Computed values

According to r²SCAN+D3(BJ), TiPtSe4 [P2/m] (at p = 2 GPa) (remark: doubtful) has a N(E) within ~0.2 eV of EF of 0.124 states/eV per atom.
According to DFT-PBEsol, Ti2InN MAX phase (at p = 9 GPa) has a N(E) within ~0.2 eV of EF of 0.480 states/eV per atom.
According to DFT (LDA), Cd3SiO [Pm-3m] (remark: doubtful) has a N(E) within ~0.2 eV of EF of 0.432 states/eV per atom.
According to DFT (LDA), ThRu2Ge2 [I4/mmm] has a N(E) within ~0.2 eV of EF of 0.487 states/eV per atom.
According to DFT-PBE, PbInNH2 [P-6m2] (remark: doubtful) has a N(E) within ~0.2 eV of EF of 0.129 states/eV per atom.
At the DFT-PBE level, BaSrInBiSe6 [F-43m] shows a N(E) within ~0.2 eV of EF of 0.687 states/eV per atom.
According to DFT-r2SCAN, Na6ZnGe2 [C2/m] (in the Na6ZnSn2 lattice) has a N(E) within ~0.2 eV of EF of 0.050 states/eV per atom.
According to DFT (LDA), PdPtSn8 [C222] has a N(E) within ~0.2 eV of EF of 0.385 states/eV per atom.
According to DFT (LDA), C54 TiSi2 [Fddd] has a N(E) within ~0.2 eV of EF of 0.368 states/eV per atom.
According to WC, PtNiSi [F-43m] has a N(E) within ~0.2 eV of EF of 0.632 states/eV per atom and a Fermi velocity averaged over the Fermi surface of 6.474 10⁵ m/s.
At the DFT-PBE level, AgCuAl2 [Cm] (+0.8% uniaxial strain parallel to [001]) shows a N(E) within ~0.2 eV of EF of 0.330 states/eV per atom, a Fermi velocity averaged over the Fermi surface of 9.875 10⁵ m/s, an energy relative to the unstrained structure of 0.331 meV/atom and a longitudinal stress in uniaxial tension (+) or compression (−) of 0.619 GPa.
According to DFT-PBE, Cu [Fm-3m] has a N(E) within ~0.2 eV of EF of 0.305 states/eV per atom, a Fermi velocity averaged over the Fermi surface of 10.89 10⁵ m/s, a shear modulus (VRH average) of 50.21 GPa, an aggregate Young's modulus Y (VRH) of 134.3 GPa, an energy difference ΔE with respect to the I4/mmm phase of -38.94 meV/atom and a ν_VRH of 0.338. In experiments on Cu (Fm-3m), the shear modulus is 44 GPa (fcc), the Young's modulus is 117 GPa (bulk material) and the Poisson's ratio is 0.326.
According to DFT-r2SCAN, Sc2AlBi3 [P-6m2] has a N(E) within ~0.2 eV of EF of 0.311 states/eV per atom.
At the DFT-PBEsol level, PbSi2C2Sn [P3m1] shows a N(E) within ~0.2 eV of EF of 0.291 states/eV per atom.
According to DFT-PBEsol, delta-WN [P-6m2] (+1% isotropic strain within the (0001) plane) (remark: doubtful: the k-mesh, or the interpolation on it, may be too coarse) has a N(E) within ~0.2 eV of EF of 0.493 states/eV per atom.
At the DFT-PBE level, TaNb2C3 [P-3m1] (+3.6% uniaxial strain parallel to [0001]) shows a N(E) within ~0.2 eV of EF of 0.350 states/eV per atom, an energy relative to the unstrained structure of 19.49 meV/atom and a longitudinal stress in uniaxial tension (+) or compression (−) of 15.39 GPa.
According to DFT-PBEsol, PbCaNb2O6 [P4/mmm] has a N(E) within ~0.2 eV of EF of 0.308 states/eV per atom.
According to DFT-PBE, B2 ScRu (+1.5% uniaxial strain parallel to [110]) has a N(E) within ~0.2 eV of EF of 0.944 states/eV per atom, a Fermi velocity averaged over the Fermi surface of 5.083 10⁵ m/s, an energy relative to the unstrained structure of 1.564 meV/atom and a longitudinal stress in uniaxial tension (+) or compression (−) of 1.989 GPa.
According to MS2, Pd2In3 [P-3m1] (remark: doubtful: the average over energy may be far from the value at the Fermi level itself, and can even change the other way) has a N(E) within ~0.2 eV of EF of 0.279 states/eV per atom.
At the MS2 level, ScCrC2 [P63/mmc] shows a N(E) within ~0.2 eV of EF of 0.415 states/eV per atom.
According to DFT-PBEsol, Li2AuSn [F-43m] (at p = 6 GPa) has a N(E) within ~0.2 eV of EF of 0.232 states/eV per atom, a Fermi velocity averaged over the Fermi surface of 11.07 10⁵ m/s, a Drude plasma energy ħω_p averaged over directions of 7.046 eV and a ⟨ρλ⟩ (orientational average) of 11.32 10⁻¹⁶ Ω m².
According to DFT-PBE, TaVO4 [Cmmm] (in the TaNbO4 lattice) has a N(E) within ~0.2 eV of EF of 0.442 states/eV per atom, a spin polarization near EF of 80.96 % and a maximum site-projected spin moment of 1.653 μB.
At the DFT-PBE level, AlMoCo2 [Cmmm] shows a N(E) within ~0.2 eV of EF of 0.773 states/eV per atom and a Fermi velocity averaged over the Fermi surface of 2.812 10⁵ m/s.
At the DFT-PBE level, EuCaMn4P4 [P2/m] (+0.8% isotropic strain within the (001) plane) (remark: doubtful) shows a N(E) within ~0.2 eV of EF of 0.717 states/eV per atom and a spin polarization near EF of 21.06 %.
At the vdW-DF2 level, Ag5NiSn2 [Pmm2] (at p = 9 GPa) shows a N(E) within ~0.2 eV of EF of 0.369 states/eV per atom.
At the DFT-r2SCAN level, TaWC2 [P4/mmm] (+2.4% isotropic strain within the (001) plane) shows a N(E) within ~0.2 eV of EF of 0.402 states/eV per atom, a Fermi velocity averaged over the Fermi surface of 8.435 10⁵ m/s and a direction-averaged in-plane stress σip (positive for tension) of 18.66 GPa.
At the DFT-PBEsol level, HfTi2V2N5 [Immm] (+3% shear strain between [100] and [001]) shows a N(E) within ~0.2 eV of EF of 0.619 states/eV per atom, an energy relative to the unstrained structure of 5.915 meV/atom and a shearing stress (τ) of 6.631 GPa.
At the DFT-PBEsol level, HfTi2NbN4 [P2/m] (at 16 GPa) shows a N(E) within ~0.2 eV of EF of 0.385 states/eV per atom.
At the PW91 level, TaMoS4 [Cm] (-1.5% biaxial strain in the (100) plane) shows a N(E) within ~0.2 eV of EF of 0.471 states/eV per atom.
According to DFT (LDA), TiMoIr3Co3 [P-4m2] has a N(E) within ~0.2 eV of EF of 0.719 states/eV per atom.
At the DFT-PBE level, TaVTe8 [P422] shows a N(E) within ~0.2 eV of EF of 0.310 states/eV per atom, a spin polarization near EF of 1.99 % and a maximum site-projected spin moment of 0.647 μB.
At the DFT-PBE level, Nb4VC2N3 [Cm] (-3% isotropic strain within the (001) plane) shows a N(E) within ~0.2 eV of EF of 0.456 states/eV per atom.